Simulation summary

## rhombohedral phosphorus, -3% (0001) biaxial strain
r2SCAN+D3(BJ) results
density of states within about 0.2 eV of the Fermi level: 0.178 states/eV per atom
mean Fermi velocity: 7.714 10⁵ m/s
energy relative to the unstrained cell: 21.63 meV/atom
mean in-plane stress, positive in tension: -7.527 GPa

## PbNi9Fe2 [#123]
MACE-MPA-0 (machine-learned potential) results
volume: 12.0 Å³/atom

## AlFeSi2 [#63], +1.5% strain applied along the [001] axis
DFT-PBEsol results
volume: 13.0 Å³/atom

## Sc2ZrAs3 [I4/mmm], on the lattice of Sc2TiAs3
LDA (VWN) results
density of states within about 0.2 eV of the Fermi level: 0.293 states/eV per atom

## AgInSe2 (silver indium diselenide) [#166]
HISS results
elastic constant C11: 114.4 GPa
elastic constant C12: 48.04 GPa
elastic constant C13: 43.93 GPa
elastic constant C33: 92.89 GPa
elastic constant C44: -5.79 GPa

## cubic GaMn3 [#225], +2% (111) biaxial strain
PBEsol+DMFT results
calculated band gap: 0.00 eV
expt.: unstrained GaMn3 (tetragonal DO22, I4/mmm): band gap 0 eV (a metal, no gap)

## ScCaNaF6 [#143]
PET-MAD-S 1.6 (machine-learned potential) results
shear modulus (Hill average): 50.52 GPa
Young's modulus (Hill average): 127.7 GPa
elastic constant C11: 166.9 GPa
elastic constant C12: 60.17 GPa
elastic constant C13: 61.83 GPa
elastic constant C33: 118.9 GPa

## cubic double perovskite strontium aluminum niobate
DD-RSH-CAM results
calculated band gap: 5.94 eV

## La4GePTe2 [#74], ordered Imma structure with 46% unlike-atom pairs
DFT-HSE06 results
density of states within about 0.4 eV of the Fermi level: 0.282 states/eV per atom

## CrZr6As2 [#189]
DFT-PBEsol results
density of states within about 0.2 eV of the Fermi level: 0.831 states/eV per atom

## Co21Mn2B6 [#225], P = 6 GPa
DFT-r2SCAN results
density of states within about 0.4 eV of the Fermi level: 0.920 states/eV per atom
spin polarisation near the Fermi level: -51.76 %
largest spin moment on one atom: 3.448 μB

## FeTaB [#63], P = 8 GPa
DFT-PBEsol results
net magnetic moment: 0.62 μB/atom

## YBa4SbO8 [#65]
vdW-DF-C09 results
mean electron effective mass: 0.40 m_e

## K2Mg2SbBi [#51]
DFT-PBEsol results
volume: 32.1 Å³/atom

## CuPbSeF [#129]
PET-MAD-S 1.6 (machine-learned potential) results
formation energy: -1.18 eV/atom

## Hg2Sr3P4 [#12], same cell size and shape as Sr3Zn2P4
DFT-PBEsol results
shear modulus (Hill average): 38.97 GPa
Young's modulus (Hill average): 100.2 GPa
Poisson's ratio (Hill average): 0.286
longitudinal speed of sound in a polycrystal: 4.454 km/s
transverse speed of sound in a polycrystal: 2.438 km/s
elastic Debye temperature: 288.1 K

## HfNb4N5 [C2/m]
DFT-PBEsol results
volume: 10.7 Å³/atom

## ordered Mn3Si0.5Ge0.5C [#121], +3% biaxial strain parallel to (001), zero out-of-plane strain
DFT-PBEsol results
remark: doubtful
density of states within about 0.2 eV of the Fermi level: 0.508 states/eV per atom
spin polarisation near the Fermi level: -4.87 %
largest spin moment on one atom: 1.760 μB
energy relative to the unstrained cell: 30.55 meV/atom
mean in-plane stress, positive in tension: 14.72 GPa

## Pb2La5O12 [#12]
BLYP results
remark: doubtful: it includes the strain energy of another functional's geometry
formation energy: -2.71 eV/atom

## CrWSi4C6 [#156], +2.4% (0001) biaxial strain
DFT-HSE06 results
net magnetic moment: 0.17 μB/atom

## Ga2Pd4Mg3 [#164], -1.2% (0001) biaxial strain
DFT-PBEsol results
volume: 15.0 Å³/atom

## ordered Mg0.25Zn0.75Po [#215]
BEEF-vdW results
remark: without LO-TO splitting
highest zone-center phonon frequency: 228 cm-1

## Au4Ge [P4/nbm]
HSEsol results
density of states within about 0.2 eV of the Fermi level: 0.146 states/eV per atom

## BaTi2InO6 [Cm]
DFT-r2SCAN results
largest spin moment on one atom: 0.334 μB